Simulation summary

Compound  Space group  Theory  Remark  Energy of formation [eV/atom]
rhombohedral TaWTiC₃  R3, #146  PET-OMAD-S (machine-learned potential)  -  -0.24
rhombohedral InAl₂  R-3m, #166  DFT-PBEsol  -  0.28
trigonal ZrWSeTe₃  P3m1, #156  rVV10  -  -0.44
Ge2Sn5C  Pmm2  DFT-r2SCAN  -  0.42
ScInN2  R-3m  DFT-r2SCAN  -  -1.07
Cd2SnO4  Pbam  DFT-PBEsol  -  -1.39
orthorhombic ordered Hf₂Nb₂Al₀.₅In₀.₅  Cmmm, #65  DFT-r2SCAN  -  -0.16
BaSrRu4P4  Cmmm  DFT-HSE06  -  -1.09
orthorhombic MnFe₂Al₃  Cmmm, #65  AM05  doubtful: it includes the strain energy of another functional's geometry  -0.25
Zn4AlGa3O10  Fmm2  DFT-PBEsol  -  -1.68
Rb2K2Sr3CaSb4  Fmm2  DFT-PBEsol  -  -0.77
tetragonal MoIrGeSi  P4mm, #99  DFT-PBEsol  -  -0.21
monoclinic La₂ScZrP₄  P2/m, #10  PET-OMAD-S (machine-learned potential)  -  -1.44
rhombohedral Al₄P₃N  R3m, #160  DFT-r2SCAN  -  -0.70
Zn2BiSbO6  R-3  r2SCAN+rVV10  -  -1.55
TiFeCo3Au  R3m  r2SCAN+rVV10  doubtful  -0.19